## MgCdSi [F-43m]
DFT-r2SCAN results
D_calc: 4.29 g/cc
decomposition energy ΔE_d (compound minus competing phases): 73 meV per atom
E_coh: 2.51 eV/atom
total density of states (TDOS) at E_F: 0.07 per eV per atom

## MgFeSiO4 [Pnma]
r2SCAN+U results
D_calc: 3.81 g/cc
decomposition energy ΔE_d (compound minus competing phases): 0 meV per atom

## Cu2Ta2Se5 [Cmcm]
r2SCAN+rVV10 results
D_calc: 8.22 g/cc
decomposition energy ΔE_d (compound minus competing phases): 164 meV per atom
E_coh: 4.83 eV/atom
total density of states (TDOS) at E_F: 0.44 per eV per atom

## PdTe4 [C2]
r2SCAN+rVV10 results
D_calc: 7.49 g/cc
decomposition energy ΔE_d (compound minus competing phases): 26 meV per atom
E_coh: 3.08 eV/atom
total density of states (TDOS) at E_F: 0.30 per eV per atom

## Ag2CuO(SeO3) [P-1]
r2SCAN+rVV10 results
D_calc: 6.32 g/cc
decomposition energy ΔE_d (compound minus competing phases): 48 meV per atom
E_coh: 3.67 eV/atom

## Cu3AlP2 [R3m]
r2SCAN+rVV10 results
D_calc: 5.03 g/cc
decomposition energy ΔE_d (compound minus competing phases): 53 meV per atom
E_coh: 4.12 eV/atom
total density of states (TDOS) at E_F: 0.17 per eV per atom

## MoGa2Si [Cmcm]
DFT-r2SCAN results
D_calc: 6.89 g/cc
decomposition energy ΔE_d (compound minus competing phases): 52 meV per atom
E_coh: 4.23 eV/atom
total density of states (TDOS) at E_F: 0.21 per eV per atom

## Ga3O4 [P6_3mc]
DFT-r2SCAN results
D_calc: 5.59 g/cc
decomposition energy ΔE_d (compound minus competing phases): 60 meV per atom
E_coh: 4.78 eV/atom

## VFeAu [P4/nmm]
DFT-PBEsol results
D_calc: 12.39 g/cc
decomposition energy ΔE_d (compound minus competing phases): 54 meV per atom
total density of states (TDOS) at E_F: 0.68 per eV per atom

## V4Mn [I4/m]
DFT-r2SCAN results
D_calc: 6.81 g/cc
decomposition energy ΔE_d (compound minus competing phases): 16 meV per atom
E_coh: 4.46 eV/atom
total density of states (TDOS) at E_F: 0.94 per eV per atom

## FePS3 [C2/m]
r2SCAN+rVV10 results
D_calc: 3.15 g/cc
decomposition energy ΔE_d (compound minus competing phases): 6 meV per atom
E_coh: 3.96 eV/atom
expt.: density = 3.1 g/cm³ (X-ray density, X-ray diffraction)

## HgWI6 [P-1]
r2SCAN+rVV10 results
D_calc: 5.83 g/cc
decomposition energy ΔE_d (compound minus competing phases): 34 meV per atom
E_coh: 2.41 eV/atom

## Mn2RuO6 [P4_2/mnm]
DFT-r2SCAN results
D_calc: 5.85 g/cc
decomposition energy ΔE_d (compound minus competing phases): -4 meV per atom
E_coh: 5.05 eV/atom

## Ca6TcO8 [Fm-3m]
DFT-r2SCAN results
D_calc: 3.67 g/cc
decomposition energy ΔE_d (compound minus competing phases): 4 meV per atom
E_coh: 5.72 eV/atom

## GeMo2O7 [C2/c]
r2SCAN+rVV10 results
D_calc: 5.86 g/cc
decomposition energy ΔE_d (compound minus competing phases): 55 meV per atom
E_coh: 5.61 eV/atom
total density of states (TDOS) at E_F: 0.30 per eV per atom

## NaCr5C9Se8 [C2/m]
DFT (LDA) results
D_calc: 4.65 g/cc
decomposition energy ΔE_d (compound minus competing phases): 87 meV per atom
total density of states (TDOS) at E_F: 0.06 per eV per atom

## La5Si3O [P6_3/mcm]
DFT-r2SCAN results
D_calc: 5.67 g/cc
E_coh: 5.31 eV/atom
total density of states (TDOS) at E_F: 0.515 per eV per atom

## HgGaTeSeBr [Cm]
r2SCAN+rVV10 results
D_calc: 6.06 g/cc
decomposition energy ΔE_d (compound minus competing phases): 51 meV per atom
E_coh: 2.60 eV/atom

## Y5C [P63/mmc]
DFT-r2SCAN results
D_calc: 4.42 g/cc
decomposition energy ΔE_d (compound minus competing phases): 21 meV per atom
E_coh: 4.89 eV/atom
total density of states (TDOS) at E_F: 0.37 per eV per atom

## FeCoAl4 [P4/mmm]
DFT-PBEsol results
D_calc: 4.92 g/cc
decomposition energy ΔE_d (compound minus competing phases): 37 meV per atom
total density of states (TDOS) at E_F: 0.54 per eV per atom

## LaRuF7 [P-1]
r2SCAN+rVV10 results
D_calc: 5.02 g/cc
decomposition energy ΔE_d (compound minus competing phases): 8 meV per atom
E_coh: 5.00 eV/atom

## LaMg3InAs4 [P3m1]
r2SCAN+rVV10 results
D_calc: 4.69 g/cc
decomposition energy ΔE_d (compound minus competing phases): 21 meV per atom
E_coh: 3.63 eV/atom
total density of states (TDOS) at E_F: 0.07 per eV per atom

## CuAlSn2O6 [C2/m]
r2SCAN+rVV10 results
D_calc: 6.01 g/cc
decomposition energy ΔE_d (compound minus competing phases): 183 meV per atom
E_coh: 5.11 eV/atom

## BiSbS [P4/nmm]
r2SCAN+rVV10 results
D_calc: 7.79 g/cc
decomposition energy ΔE_d (compound minus competing phases): 194 meV per atom
E_coh: 2.87 eV/atom
total density of states (TDOS) at E_F: 0.34 per eV per atom

## Co2ZrSe3 [P21/m]
r2SCAN+rVV10 results
D_calc: 6.25 g/cc
decomposition energy ΔE_d (compound minus competing phases): 194 meV per atom
E_coh: 4.70 eV/atom
total density of states (TDOS) at E_F: 0.06 per eV per atom

## CoGaNbS4 [P21/m]
r2SCAN+rVV10 results
D_calc: 4.28 g/cc
decomposition energy ΔE_d (compound minus competing phases): 74 meV per atom
E_coh: 4.76 eV/atom
total density of states (TDOS) at E_F: 0.33 per eV per atom

## Ni3HfO5 [Pc]
r2SCAN+U results
D_calc: 7.72 g/cc
decomposition energy ΔE_d (compound minus competing phases): 39 meV per atom

## Sr2ZnO2(SeO4) [P1]
DFT-r2SCAN results
D_calc: 4.70 g/cc
decomposition energy ΔE_d (compound minus competing phases): 76 meV per atom
E_coh: 4.43 eV/atom

## Ca8La12Fe8AgC12Sb7 [Fm-3m]
DFT-r2SCAN results
D_calc: 5.63 g/cc
decomposition energy ΔE_d (compound minus competing phases): 78 meV per atom
E_coh: 4.99 eV/atom
total density of states (TDOS) at E_F: 0.24 per eV per atom

## Ti2Ni4P3 [Pnma]
r2SCAN+rVV10 results
D_calc: 6.64 g/cc
decomposition energy ΔE_d (compound minus competing phases): 15 meV per atom
E_coh: 5.39 eV/atom
total density of states (TDOS) at E_F: 0.64 per eV per atom

## ScMgNi5 [P-3m1]
DFT-r2SCAN results
D_calc: 6.70 g/cc
decomposition energy ΔE_d (compound minus competing phases): 19 meV per atom
E_coh: 4.45 eV/atom
total density of states (TDOS) at E_F: 0.68 per eV per atom

## Ba3BiP [Pnma]
r2SCAN+rVV10 results
D_calc: 5.01 g/cc
decomposition energy ΔE_d (compound minus competing phases): -6 meV per atom
E_coh: 3.77 eV/atom